At the r²SCAN on r²SCAN+rVV10 geometries level, a surface Zr atom (bonded to 6 O, and to S of the adsorbate; 1.3 Å below the adsorbate-free surface's top heavy atom) beside reacted H2S (split into SH (on Zr) and H (on O)) on pristine (-111) facet of m-ZrO2 (adsorbate coverage of 0.75 per nm²) (remark: other products may be lower) shows a ground-state Bader charge of Zr of 2.59 e and an atoms-in-molecules (AIM) charge on Zr with the core vacancy present and its charge counted of 2.58 e.

According to r²SCAN, hydrogen at an interstitial site complexed with hafnium-site silicon in ordered Hf0.5Zr0.5O2 [Pc, monoclinic] (ferroelectric orthorhombic phase with alternating (001) planes of Hf and Zr, q = -1) has a Q_Zr (Bader, single atom at r = 3.4 Å from the defect centre) of 2.68 e, a Q_Zr (Bader, single atom at r = 3.5 Å from the defect centre) of 2.66 e, a Q_Hf (Bader, single atom at r = 3.6 Å from the defect centre) of 2.65 e, a Q_O (Bader, single atom at r = 3.6 Å from the defect centre) of -1.32 e, a Q_Zr (Bader, single atom at r = 3.8 Å from the defect centre) of 2.67 e and a Q_Hf (Bader, single atom at r = 3.8 Å from the defect centre) of 2.65 e.